Within rev-vdW-DF2, Bi on the Te site (next to 3 Mo) in MoTaSe2Te2 in P3m1, No. 156 (biaxial ε∥ = +1.2% on (0001), 12.5% Bi) is found to have a lattice constant a of 3.531 Å, a lattice constant c of 13.31 Å, a mean distance from the doped site to its 3 nearest neighbours of 2.892 Å and a change in volume per atom of -0.982 %.
Within PBE, Sn2SbCl in R-3m is found to have a lattice constant a of 4.487 Å, a lattice constant c of 21.14 Å, a density of 5.332 g/cm³, a mean distance to the nearest neighbour of 3.104 Å and a shortest distance between two atoms of 3.074 Å.
Pb on the Bi site (site 2 of 2) in Bi2O2BrCl in Imma, No. 74 (1/8 substitution) was studied in PBE+D3(BJ), where its lattice constant a equals 5.524 Å, its lattice constant b equals 5.556 Å, its lattice constant c equals 15.65 Å, its mean distance from the doped site to its 4 nearest neighbours equals 2.419 Å and its change in volume per atom equals 0.757 %.
Mg substituting for Ga (site 5 of 5) in Ga5AlSb6 in P1 (1 in 10) was studied in PBE, where its lattice constant a equals 4.406 Å, its lattice constant b equals 7.616 Å, its lattice constant c equals 11.71 Å, its mean distance from the doped site to its 4 nearest neighbours equals 2.768 Å and its change in volume per atom equals 0.703 %.
Bi on the Si site (site 2 of 2) in SiGe in I212121, No. 24 (1/16 substitution) was studied in r²SCAN, where its lattice constant a equals 5.608 Å, its lattice constant b equals 5.602 Å, its lattice constant c equals 11.13 Å, its mean distance from the doped site to its 4 nearest neighbours equals 2.667 Å and its change in volume per atom equals 2.493 %.
Bi on the Ti site in MoTiS2Se2 in P3m1, No. 156 (1/4 substitution) was studied in PBE+D3(BJ), where its lattice constant a equals 3.331 Å, its lattice constant c equals 12.36 Å, its mean distance from the doped site to its 6 nearest neighbours equals 2.743 Å and its change in volume per atom equals 4.321 %.
AlInCdO4 in Imma, No. 74 was studied in r²SCAN, where its lattice constant a equals 6.009 Å, its lattice constant b equals 6.370 Å and its lattice constant c equals 8.888 Å.
Ge substituting for Al in B2 IrAl in Pm-3m (1 in 16) was studied in PBEsol, where its lattice constant a equals 2.996 Å, its mean distance from the doped site to its 8 nearest neighbours equals 2.582 Å and its change in volume per atom equals 0.480 %.
Pd3Pt2 in C2/m, No. 12 was studied in PBE, where its lattice constant a equals 9.246 Å, its lattice constant b equals 2.789 Å, its lattice constant c equals 6.852 Å, its density equals 15.31 g/cm³, its mean distance to the nearest neighbour equals 2.779 Å and its β of the conventional cell equals 119.5 °.
ZnMgO2 in P3m1, No. 156 (biaxially strained by +3% in the (0001) plane) was studied in PBEsol, where its lattice constant a equals 3.365 Å and its lattice constant c equals 4.902 Å.
Ge substituting for Sb in InGaPSb in Pmm2 (25% Ge) was studied in PBEsol, where its lattice constant a equals 3.993 Å, its lattice constant b equals 4.239 Å, its lattice constant c equals 6.130 Å, its mean distance from the doped site to its 4 nearest neighbours equals 2.530 Å and its change in volume per atom equals -3.360 %.
PtPdTe2 in Pm, No. 6 was studied in PBE, where its lattice constant a equals 7.269 Å, its lattice constant b equals 7.474 Å, its lattice constant c equals 7.285 Å and its β of the conventional cell equals 90.04 °.
Bi substituting for Sn in Si2GeSn in P3m1 (11.1% Bi) was studied in PBEsol, where its lattice constant a equals 4.070 Å, its lattice constant c equals 6.745 Å, its mean distance from the doped site to its 4 nearest neighbours equals 2.679 Å and its change in volume per atom equals 0.801 %.
Within PBEsol, Se substituting for P (next to 1 Si and 3 Zn) in ZnSiP2 in R3m (1 in 14) is found to have a lattice constant a of 3.797 Å, a lattice constant c of 18.39 Å, a mean distance from the doped site to its 4 nearest neighbours of 2.403 Å and a change in volume per atom of 1.155 %.
CuMgSrSb2 in P3m1, No. 156 was studied in PBEsol, where its lattice constant a equals 4.445 Å, its lattice constant c equals 7.845 Å, its density equals 5.183 g/cm³, its mean distance to the nearest neighbour equals 2.842 Å and its shortest distance between two atoms equals 2.719 Å.
V substituting for Mo (next to 6 S) in Mo4S4SeTe3 in P3m1 (8.33% V) was studied in PBE+D3(BJ), where its lattice constant a equals 3.291 Å, its lattice constant c equals 25.38 Å, its mean distance from the doped site to its 6 nearest neighbours equals 2.378 Å and its change in volume per atom equals -0.632 %.